First-principles data

Calculations on tetragonal AlGa$_{4}$Zn$_{3}$Ba$_{2}$ (P$\bar{4}$m2, #115) with r2SCAN yield a L* of 78, an a* (CIELAB colour) of 2, a b* of -2 and a colour coordinate C* (CIELAB) of 2.

Calculations on ZrTaP (Pnma) with r2SCAN yield a Zr-4d N(E$_{F}$) per eV per Zr atom of 0.62, a Ta-5d N(E$_{F}$) per eV per Ta atom of 0.52 and a P-3p N(E$_{F}$) per eV per P atom of 0.087.

Calculations on triclinic VSbO$_{2}$F$_{6}$ (P$\bar{1}$, #2) with r2SCAN+rVV10 yield a pressure derivative of the band gap of -95.8 meV/GPa, a calculated band-gap deformation potential dE_g/d ln V of 1.54 eV, a calculated change in the smallest direct energy gap per unit volumetric strain of 1.37 eV and a hydrostatic bulk modulus of 16.1 GPa.

With r2SCAN+rVV10, we obtain for orthorhombic Sr$_{3}$GeTe$_{4}$ (Pmn2$_{1}$, #31) a formation energy of -1.5 eV per atom.

With r2SCAN, we obtain for monoclinic Al$_{11}$MnSr (C2/m, #12) a net magnetic moment μ of 0.0 Bohr magnetons per atom.

Calculations on cubic DyNaCs$_{2}$Br$_{6}$ (Fm$\bar{3}$m, #225) with r2SCAN+rVV10 yield an atomic volume of 35 Å^3/atom.

With r2SCAN+rVV10 shifted to the HSE06 gap, we obtain for AgPb2US5 (Cmc21) a refractive index along the a axis at 589 nm of 3.47, a refractive index n$_{b}$ at 589 nm of 3.60 and a refractive index for 589 nm light polarised parallel to the c-axis of 3.12.

Calculations on hexagonal Zn$_{3}$PtCa$_{2}$ (P6$_{3}$/mmc, #194) with r2SCAN yield an optical absorption per unit volume of a small spherical particle in water between 400 and 700 nm of 24 μm²/μm³ and an optical absorption per unit volume of a small spherical particle in water between 700 and 1350 nm of 6.3 μm²/μm³.

With r2SCAN+rVV10, we obtain for Bi(HSeO3)(SeO3) (Cc) a Bi 6s orbital occupancy per atom of 1.8, an occupied Bi 6s band centre relative to the VBM of -7.77 eV, a Bi 6p orbital occupancy per atom of 1.3, an occupied Bi 6p band centre relative to the VBM of -3.63 eV, a H 1s orbital occupancy per atom of 0.4 and an occupied H 1s band centre relative to the VBM of -6.67 eV.

With r2SCAN+rVV10, we obtain for La2ZnSb (Amm2) a mean Bader atomic volume of lanthanum of 27.1 Å3, a mean Bader atomic volume of zinc of 26.8 Å3 and a mean Bader atomic volume of antimony of 36.8 Å3.

With r2SCAN shifted to the HSE06 gap, we obtain for monoclinic potassium trivanadate (P2$_{1}$/m, #11) a direct-transition absorption onset at α = 1 × 10⁴ cm⁻¹ of 3.62 eV, a calculated optical absorption onset relative to E$_{g}$ of 0.16 eV, a direct-transition absorption onset at α = 10 × 10⁴ cm⁻¹ of 3.68 eV, an optical absorption coefficient for vertical transitions at a wavelength of 589 nm of 0.00 per μm and a theoretical maximum power conversion efficiency of a 0.5 μm thick solar cell from direct absorption of 0.8 %.

Calculations on monoclinic Na$_{3}$Cs$_{2}$I$_{5}$ (C2/m, #12) with r2SCAN+rVV10 yield a formation energy of -1.6 eV per atom.

With r2SCAN, we obtain for tetragonal Cr$_{5}$As$_{4}$ (I4/m, #87) a mean Bader atomic volume of chromium of 11.5 Å3 and a mean Bader atomic volume of arsenic of 23.5 Å3.

With r2SCAN, we obtain for Y2WO4(TeO3)2 (C2/c) a hole mass along an axis tilted 13° from [101] of 0.89 mₑ, a hole effective mass along b of 6.4 mₑ and a hole mass along an axis tilted 17° from [10$\bar{1}$] of 9.3 mₑ.

Calculations on monoclinic Cu$_{2}$CoLa$_{2}$ (C2/m, #12) with r2SCAN yield a minimum cobalt–copper bond distance d$_{min}$ of 2.41 Å and a minimum lanthanum–cobalt bond distance d$_{min}$ of 2.94 Å.

With r2SCAN, we obtain for hexagonal In$_{3}$PtPu$_{3}$Ge$_{2}$ (P$\bar{6}$2m, #189) a density of states at the Fermi energy including spin-orbit interaction of 0.78 per eV per atom.